With rev-vdW-DF2, we obtain for the solid-to-gas transition of Mo2Cl10 (molecular crystal in the C2/m structure, primitive cell of 3 formula units) (remark: this method missed its lab check on differences between like compounds; the crystal's electronic state is unsure; this functional's sublimation energies depend on the pseudopotentials) a static sublimation energy without vibrational contributions of 140.7 kJ mol⁻¹, a latent heat of sublimation at 298 K of 135.9 kJ mol⁻¹, a cohesive energy of the crystal relative to unrelaxed molecules of 143.3 kJ mol⁻¹ and an intramolecular energy change on going from the crystal conformation to the relaxed gas-phase conformation of -2.6 kJ mol⁻¹.
Calculations on Y on Mo's site in 2H-MoTe2 (P63/mmc) with r2SCAN+rVV10 (remark: the spin is unsure) yield a no. of unpaired e⁻ (charge 0) of 1, a no. of unpaired e⁻ (charge -1) of 2, a no. of unpaired e⁻ (charge -2) of 1, a no. of unpaired e⁻ (charge -3) of 0.0, an on-site magnetic moment of Y in the 0 charge state, integrated over the PAW sphere of 0.04 μ_B and an on-site magnetic moment of Y in the -1 charge state, integrated over the PAW sphere of 0.07 μ_B.
With LC-ωPBE-D3(BJ)/SMD//B3LYP-D4, we obtain for the breaking of the Si-Ge bond in a cluster model of SiGe, SiH(GeH3)(SiH3)-GeH3, on reaction with F⁻ in the aqueous phase (3 added explicit waters, c(etchant) = 1 mol/L, associative path instead of the lowest path located) (remark: this method missed its lab check; rough, as a constrained structure stands in for a saddle; ωB97M-V's barriers for Ge and SiGe are far above those from measured etch rates) a Gibbs energy of activation at 25 °C taken as the largest increase from the reactants or any preceding minimum of 116.4 kJ mol⁻¹.
With ωB97M-V//r2SCAN+rVV10, we obtain for RuO4 adsorbate on the (101) surface of α-cristobalite SiO2 with a single silanol coverage of 4.9 per nm² (undissociated, 0.61 molecules/nm²) (remark: the same calculation in r2SCAN+rVV10 missed its lab check) an E_ads (negative for stable adsorption) of -0.42 eV.
With PBEsol ΔSCF on r2SCAN+rVV10 geometries, we obtain for a surface Hf atom (bonded to 6 O, and to O of the adsorbate; 3.1 Å below the adsorbate-free surface's top heavy atom) beside intact adsorbed MoO2Cl2 on amorphous HfO2 with a surface OH density of 6.7 nm⁻² (θ = 0.84 nm⁻²) (remark: its lab check passed, but had no case like this; one small patch, and a learned potential made the glass; less sure for a transition metal in a compound) a ΔBE(Hf 4f7/2) vs. the substrate peak of 0.52 eV.
Calculations on randomly distributed substitutional Ta on Hf sites in cubic HfN (Fm-3m) (6% of Hf sites, equivalent to 2.9 per 100 total lattice sites, no thermal vibrations, isotropic average) with r2SCAN + Kubo-Greenwood on PBEsol geometries (remark: not checked against measurements; the extrapolation to zero broadening is over 20% unsure) yield a residual resistivity ρ0 of 7.5 uOhm cm and a specific residual resistivity of the defects ρ0/c of 2.6 μΩ cm per % of sites.
Calculations on N on O's site next to Zn on Ga's site in InGaZnO4 (P2/m) (Ga and Zn ordered in rows, charge +1, spin 1/2, on the O site with 2 Ga and 2 Zn at a mean 1.99 Å, about Cs symmetry, nucleus: O with 1 N at 1.35 Å and 1 In at 2.14 Å, 1.35 Å from the atom with the most spin) with r2SCAN on HSE06 geometries (remark: this charge is never the stable one) yield a nuclear quadrupole coupling constant of ¹⁷O of -11.2 MHz and a spin density integrated over the atom's Voronoi cell of 0.319 electrons.
Calculations on substitutional F on the O site in the W(110)/m-HfO2(010)/W(110) metal–insulator–metal stack (3-fold Hf-coordinated site in m-HfO2, 9.7 Å from the electrode's outermost plane at interface 1, 9.4×10¹³ cm⁻²) with DFT-HSE06 (remark: one site in one model; not checked against measurements) yield a defect formation energy at the electrode Fermi level, referenced to F2 and O2 molecules of 0.29 eV.
Calculations on aniline adsorbed on hydroxylated bixbyite Y2O3(111), with 3.1 bridging OH per nm² (undissociated, 0.52 molecules/nm²) with ωB97M-V//r2SCAN+rVV10 (remark: not checked against measurements; a bond of the surface opens) yield an E_ads (negative for stable adsorption) of -1.47 eV.
Calculations on the reaction Hf(NMe2)4 → Hf(NMe2)3* + NMe2* (Hf(NMe2)4 = tetrakis(dimethylamido)hafnium) at a full inhibitor layer of bis(dimethylamino)dimethylsilane (bound by SiMe2(NMe2)2 → SiC4H12N* + C2H6N*; 1.3 per nm²) on bare C54-TiSi2(001) (1.57 nm² cell) with r2SCAN+rVV10 (remark: not checked against measurements; a product has no bond to the surface, and might desorb; the inhibitors move aside, over an unknown barrier; the slab has a lower form) yield a final-state energy with products adsorbed, relative to reactants at infinite separation of 1.76 eV.
With scalar-relativistic PBE0, we obtain for an isolated system of one neutral calcium atom and one neutral zirconium atom (collision treated classically, repulsive wall only, lowest state found, as a function of relative translational energy) (remark: not checked against measurements) a cross section for momentum transfer at an energy of 100 eV of 4.16 Å², a cross section for momentum transfer at an energy of 300 eV of 2.51 Å², a cross section for momentum transfer at an energy of 1000 eV of 1.29 Å² and a cross section for momentum transfer at an energy of 3000 eV of 0.620 Å².
With rev-vdW-DF2, we obtain for iPrCpH adsorbed on bare Cu(111) (coverage 1.14 per nm², intact) a shortest bond length between an C atom of the adsorbate and an Cu atom of the surface of 2.32 angstrom.
Calculations on LaRhIn (P-62m) (r2SCAN structure) with DFT-PBEsol yield a ρλ along the a axis at constant λ of 21.8 ×10⁻¹⁶ Ω m², a product of bulk resistivity and electron mean free path for current along c, with constant mean free path of 11.9 ×10⁻¹⁶ Ω m² and a ρ0λ from the directionally averaged conductivity in the constant-mean-free-path approximation of 17.1 ×10⁻¹⁶ Ω m².
Calculations on the reaction MoO2F* → MoO2* + F* on Mo(110) precovered with 10.7 O per nm² (1.12 nm² cell) with optB88-vdW//rev-vdW-DF2 (remark: the same calculation in rev-vdW-DF2 missed its lab check on clean surfaces' barriers; the layer rearranges into a higher form than its reference, and a lower one may exist; the layer has a lower arrangement that the search missed; the barrier may be too high, as the path starts above the reactants' lowest state; the surface itself rearranges) yield an activation energy from the adsorbed reactant of 2.11 eV and an activation energy of the reverse reaction from the separately adsorbed products of 1.02 eV.
With ωB97X-D3(BJ), we obtain for gaseous SnOBr⁻ (singlet, anion of: bromooxotin) a Sn Hirshfeld charge of 0.11 e, an O Hirshfeld charge of -0.63 e and a Br Hirshfeld charge of -0.48 e.
With r2SCAN+rVV10 on rev-vdW-DF2 geometries, we obtain for an ordered monolayer of the alkene C10H20 (Si-H* + R-CH=CH2 → Si-CH2CH2R*, R = octyl) on H/Si(111) (1 ML, on-top sites) (grafting density 3.91 molecules/nm², 2 per simulation cell) (remark: this kind of calculation missed its lab check; such changes were mostly too negative) a work function shift relative to the uncoated surface, from the vacuum potential step in the absence of band bending of -0.73 eV.